Computed values

We ran r2SCAN meta-GGA on MgTi2Ir2 [P4/mbm] and found that its colour CIELAB (L*) is 77, its colour CIELAB (a*) is -2, its colour CIELAB (b*) is 3 and its colour CIELAB (C*) is 4.
We ran r2SCAN meta-GGA on V5Mn4Rh [P4/mmm] and found that its colour CIELAB (L*) is 76, its colour CIELAB (a*) is 3, its colour CIELAB (b*) is 1 and its colour CIELAB (C*) is 3.
When BaPt4Sn2 [I4/mcm] is calculated with r2SCAN meta-GGA, the colour CIELAB (L*) is 73, the colour CIELAB (a*) is 2, the colour CIELAB (b*) is 4 and the colour CIELAB (C*) is 4.
When CaLaPtAu [F-43m] is calculated with r2SCAN meta-GGA, the colour CIELAB (L*) is 72, the colour CIELAB (a*) is -4, the colour CIELAB (b*) is 6 and the colour CIELAB (C*) is 7.
We ran r2SCAN meta-GGA on Sc3PdAl3Sn2 [P-62m] and found that its colour CIELAB (L*) is 76, its colour CIELAB (a*) is 2, its colour CIELAB (b*) is 4 and its colour CIELAB (C*) is 5.
When ZrCoRu2B [P4/mmm] is calculated with r2SCAN meta-GGA, the colour CIELAB (L*) is 76, the colour CIELAB (a*) is 0.00, the colour CIELAB (b*) is -5 and the colour CIELAB (C*) is 5.
We ran r2SCAN+rVV10 on NiAuBi3 [P21/m] and found that its colour CIELAB (L*) is 83, its colour CIELAB (a*) is 0.00, its colour CIELAB (b*) is 2 and its colour CIELAB (C*) is 2.
When Pt2As [C2/m] is calculated with r2SCAN meta-GGA, the colour CIELAB (L*) is 79, the colour CIELAB (a*) is 3, the colour CIELAB (b*) is 2 and the colour CIELAB (C*) is 3.
We ran r2SCAN+rVV10 on Ba2GeSbAs [P21/m] and found that its colour CIELAB (L*) is 64, its colour CIELAB (a*) is 0.00, its colour CIELAB (b*) is -4 and its colour CIELAB (C*) is 4.
When TaCoAl5 [P4/mmm] is calculated with r2SCAN meta-GGA, the colour CIELAB (L*) is 75, the colour CIELAB (a*) is 1, the colour CIELAB (b*) is 4 and the colour CIELAB (C*) is 4.
When YCu4Ge2 [P42/mnm] is calculated with r2SCAN meta-GGA, the colour CIELAB (L*) is 77, the colour CIELAB (a*) is -1, the colour CIELAB (b*) is 4 and the colour CIELAB (C*) is 4.
We ran r2SCAN meta-GGA on hcp Cu [P63/mmc] and found that its colour CIELAB (L*) is 86, its colour CIELAB (a*) is 0.00, its colour CIELAB (b*) is 5 and its colour CIELAB (C*) is 5.
We ran r2SCAN meta-GGA on AgAuZn [P-6m2] and found that its colour CIELAB (L*) is 92, its colour CIELAB (a*) is -2, its colour CIELAB (b*) is 6 and its colour CIELAB (C*) is 6.
When La6Ge2SiSe3 [C2/m] is calculated with r2SCAN+rVV10, the colour CIELAB (L*) is 62, the colour CIELAB (a*) is 3, the colour CIELAB (b*) is -5 and the colour CIELAB (C*) is 6.
When Y5ZrN6 [C2/m] is calculated with r2SCAN meta-GGA, the colour CIELAB (L*) is 50, the colour CIELAB (a*) is -8, the colour CIELAB (b*) is -13 and the colour CIELAB (C*) is 16.
We ran r2SCAN meta-GGA on epsilon-Fe2N [P-31m] and found that its colour CIELAB (L*) is 76, its colour CIELAB (a*) is 0.00, its colour CIELAB (b*) is 2 and its colour CIELAB (C*) is 2.
When SrMn4F12 [Im-3m] is calculated with r2SCAN+U, the colour CIELAB (L*) is 45, the colour CIELAB (a*) is 52, the colour CIELAB (b*) is 75 and the colour CIELAB (C*) is 91.
We ran r2SCAN meta-GGA on TaNbV2Ni2 [Amm2] and found that its colour CIELAB (L*) is 82, its colour CIELAB (a*) is 1, its colour CIELAB (b*) is 0.00 and its colour CIELAB (C*) is 1.
We ran r2SCAN meta-GGA on CaRh4Zn8 [I4/mmm] and found that its colour CIELAB (L*) is 75, its colour CIELAB (a*) is 3, its colour CIELAB (b*) is 5 and its colour CIELAB (C*) is 6.
We ran r2SCAN meta-GGA on Sc3MnGa2 [Cmmm] and found that its colour CIELAB (L*) is 76, its colour CIELAB (a*) is 0.00, its colour CIELAB (b*) is 2 and its colour CIELAB (C*) is 2.
When TiTaNbRh [P4mm] is calculated with r2SCAN meta-GGA, the colour CIELAB (L*) is 81, the colour CIELAB (a*) is 1, the colour CIELAB (b*) is 9 and the colour CIELAB (C*) is 9.
When SrLaNi4Si2 [P-6m2] is calculated with r2SCAN meta-GGA, the colour CIELAB (L*) is 76, the colour CIELAB (a*) is -1, the colour CIELAB (b*) is 5 and the colour CIELAB (C*) is 5.
We ran r2SCAN meta-GGA on Sr3Ru2Ge7 [Cmmm] and found that its colour CIELAB (L*) is 75, its colour CIELAB (a*) is 3, its colour CIELAB (b*) is -1 and its colour CIELAB (C*) is 3.
When La4PdAgAu2 [R-3m] is calculated with r2SCAN meta-GGA, the colour CIELAB (L*) is 78, the colour CIELAB (a*) is -6, the colour CIELAB (b*) is 11 and the colour CIELAB (C*) is 12.
When Yb2AlSi2 [P4/mbm] is calculated with r2SCAN meta-GGA, the colour CIELAB (L*) is 72, the colour CIELAB (a*) is 2, the colour CIELAB (b*) is -6 and the colour CIELAB (C*) is 6.
When Ba3ZnAl4 [Pmmn] is calculated with r2SCAN meta-GGA, the colour CIELAB (L*) is 77, the colour CIELAB (a*) is -2, the colour CIELAB (b*) is 2 and the colour CIELAB (C*) is 3.
When MoFeP2 [P63/mmc] is calculated with r2SCAN meta-GGA, the colour CIELAB (L*) is 72, the colour CIELAB (a*) is 3, the colour CIELAB (b*) is -3 and the colour CIELAB (C*) is 4.
We ran r2SCAN meta-GGA on SrCu2P4 [I4/mmm] and found that its colour CIELAB (L*) is 61, its colour CIELAB (a*) is 2, its colour CIELAB (b*) is -7 and its colour CIELAB (C*) is 7.
We ran r2SCAN meta-GGA on CaMg2Sn2 [P4/nmm] and found that its colour CIELAB (L*) is 77, its colour CIELAB (a*) is -2, its colour CIELAB (b*) is -9 and its colour CIELAB (C*) is 9.
When AgTeSe2 [P4/mmm] is calculated with r2SCAN+rVV10, the colour CIELAB (L*) is 95, the colour CIELAB (a*) is -1, the colour CIELAB (b*) is 4 and the colour CIELAB (C*) is 5.
We ran r2SCAN+rVV10 on Ba2RhSb [Amm2] and found that its colour CIELAB (L*) is 72, its colour CIELAB (a*) is -1, its colour CIELAB (b*) is 8 and its colour CIELAB (C*) is 8.
We ran r2SCAN+rVV10 on SrAt3 [P21/m] and found that its colour CIELAB (L*) is 68, its colour CIELAB (a*) is -2, its colour CIELAB (b*) is 7 and its colour CIELAB (C*) is 7.